crystal	space group	system	method	remark	result
Fe2CoPt2Ni3	Pmmm	at 8 GPa	EAM (force field)	-	atomic volume 11.2 Å³ per atom
SnC	P2₁/m, no. 11	P = 2.5 GPa	TM	-	DOS within ~0.2 eV of E_F 0.306 states/eV per atom
BaLuCuNiO₅	P4mm, no. 99	-	LDA	-	ΔE_f -2.23 eV atom⁻¹
Al₅N₂PAs₂	R3m, no. 160	R3m chemical order, 20% hetero-pairs	r²SCAN	-	calculated band gap 0.00 eV
Ba₂SrRuSe₆	I4/m, no. 87	-	GGA-PBEsol	-	atomic volume 27.8 Å³ per atom
Co₂Pd₂Mn	I4mm, no. 107	-	GGA-PBEsol	-	crystal density 10.09 g/cm3; mean nearest-neighbor separation 2.504 angstrom; unit cell dimension a 2.703 angstrom; cell parameter along the c axis 17.37 angstrom; mean distance between the manganese site and the 12 closest atoms 2.620 angstrom
MgSn₃PbSe₅	Cm, no. 8	+1% strain along [001], no Poisson relaxation	HSE	-	calculated E_g^dir 0.855 eV
Fe₃In₂Si₄	Cmcm, no. 63	-	GGA-PBEsol	-	DOS within ~0.4 eV of E_F 0.422 states/eV per atom; polycrystalline shear modulus in the Voigt-Reuss-Hill approximation 77.36 GPa; E_Hill 199.7 GPa; ν_H 0.291; longitudinal wave speed c_L in a polycrystal 6.169 km/s; S-wave velocity of the polycrystalline material 3.351 km/s
LaCoAs	I4₁md, no. 109	-	PBEsol+DMFT	-	highest long-lived on-site d-electron moment in the paramagnetic (PM) phase 0.444 μ_B; instantaneous d-shell moment (maximum over sites) 1.479 μ_B; quasi-particle mass in units of the bare band mass 1.576
ordered In₀.₅Al₀.₅As	P3m1, no. 156	-	HSE	-	atomic volume 25.5 Å³ per atom
C₆H₄BCl₃N₂Se	C2/m, no. 12	P = 4.5 GPa	LDA	doubtful	electron effective mass m* 2.56 m₀
LaRuMnSi₂	F222, no. 22	-	GGA-PBEsol	-	atomic volume 17.0 Å³ per atom